MgZnFe2Pd12 (I4/mmm) / TM (remark: doubtful: it includes the strain energy of another functional's geometry) / energy of mixing from MgFePd6 and ZnFePd6 in the P4/mmm structure 1.212 meV/atom